Simulation summary

We ran r2SCAN meta-GGA on Ag4Ba2SbSn3 (P-4m2) and found that its width of hyperbolic range is 0.00 eV and its mean interband ε2 from 800 to 2500 nm is 31.
When AsPdPt3 (Cmcm) is calculated with r2SCAN meta-GGA, the width of hyperbolic range is 0.00 eV and the mean interband ε2 from 800 to 2500 nm is 42.
When CuGa2Li4Ni (P-4m2) is calculated with r2SCAN meta-GGA, the width of hyperbolic range is 0.00 eV and the mean interband ε2 from 800 to 2500 nm is 24.
When Ge6NNb10 (P-31m) is calculated with r2SCAN meta-GGA, the width of hyperbolic range is 0.00 eV and the mean interband ε2 from 800 to 2500 nm is 46.
When Ni9Al3C (P4/mmm) is calculated with r2SCAN meta-GGA, the width of hyperbolic range is 0.00 eV and the mean interband ε2 from 800 to 2500 nm is 60.
When Al2CuPtY (I4mm) is calculated with r2SCAN meta-GGA, the width of hyperbolic range is 0.00 eV and the mean interband ε2 from 800 to 2500 nm is 41.
We ran r2SCAN meta-GGA on MgV2Rh3 (P4/mmm) and found that its width of hyperbolic range is 0.00 eV and its mean interband ε2 from 800 to 2500 nm is 49.
When Ga2SrZn6 (P4/mmm) is calculated with r2SCAN meta-GGA, the width of hyperbolic range is 0.00 eV and the mean interband ε2 from 800 to 2500 nm is 34.
When Ca2Au4InGe3 (P-4m2) is calculated with r2SCAN meta-GGA, the width of hyperbolic range is 0.00 eV and the mean interband ε2 from 800 to 2500 nm is 27.
When Al2GaLa (Amm2) is calculated with r2SCAN meta-GGA, the width of hyperbolic range is 0.00 eV and the mean interband ε2 from 800 to 2500 nm is 37.
When AlGa4Hf (P21/m) is calculated with r2SCAN meta-GGA, the width of hyperbolic range is 0.00 eV and the mean interband ε2 from 800 to 2500 nm is 61.
We ran r2SCAN meta-GGA on AgRh2Sr6 (P-31m) and found that its width of hyperbolic range is 0.00 eV and its mean interband ε2 from 800 to 2500 nm is 26.
We ran r2SCAN meta-GGA on HfRh4Sc2Zn (R-3m) and found that its width of hyperbolic range is 0.00 eV and its mean interband ε2 from 800 to 2500 nm is 44.
We ran r2SCAN meta-GGA on Nb3Zr (Cmcm) and found that its width of hyperbolic range is 0.00 eV and its mean interband ε2 from 800 to 2500 nm is 59.
When BaNi5Ge3 (Cmcm) is calculated with r2SCAN meta-GGA, the width of hyperbolic range is 0.00 eV and the mean interband ε2 from 800 to 2500 nm is 41.
We ran r2SCAN meta-GGA on Fe5Rh (Cmmm) and found that its width of hyperbolic range is 0.00 eV and its mean interband ε2 from 800 to 2500 nm is 42.
We ran r2SCAN meta-GGA on Co2MnZn (Imm2) and found that its width of hyperbolic range is 0.00 eV and its mean interband ε2 from 800 to 2500 nm is 21.
When Ge2In6Pt (P-62m) is calculated with r2SCAN meta-GGA, the width of hyperbolic range is 0.00 eV and the mean interband ε2 from 800 to 2500 nm is 79.
We ran r2SCAN meta-GGA on Mg2PdPt3Si4 (P-4m2) and found that its width of hyperbolic range is 0.00 eV and its mean interband ε2 from 800 to 2500 nm is 38.
We ran r2SCAN meta-GGA on Ga4Sr5Zn (P4/mmm) and found that its width of hyperbolic range is 0.00 eV and its mean interband ε2 from 800 to 2500 nm is 26.
When Sr3Ni2Zn9 (Immm) is calculated with r2SCAN meta-GGA, the width of hyperbolic range is 0.00 eV and the mean interband ε2 from 800 to 2500 nm is 40.
When P3Ru4Sr (P4/mmm) is calculated with r2SCAN meta-GGA, the width of hyperbolic range is 0.00 eV and the mean interband ε2 from 800 to 2500 nm is 27.
When Al4Pd2Rh (Cmmm) is calculated with r2SCAN meta-GGA, the width of hyperbolic range is 0.00 eV and the mean interband ε2 from 800 to 2500 nm is 29.
When Ca2Rh5ScSi2 (P4/mbm) is calculated with r2SCAN meta-GGA, the width of hyperbolic range is 0.00 eV and the mean interband ε2 from 800 to 2500 nm is 35.